hybrid DFT (HSE06) gives Nb2Re2STe7 (P3m1) (remark: doubtful: it includes the strain energy of another functional's geometry) a ΔHf of -0.30 eV per atom.
SCAN predicts that AgTlVF6 (F-43m) (remark: doubtful: it includes the strain energy of another functional's geometry) has a ΔHf of -2.42 eV per atom.
optB88-vdW predicts that MoSeTe (Pm) (remark: doubtful: it includes the strain energy of another functional's geometry) has a ΔHf of -0.32 eV per atom.
MS2 gives Ti3Se5 (C2/c) (remark: doubtful: it includes the strain energy of another functional's geometry) a ΔHf of -1.15 eV per atom.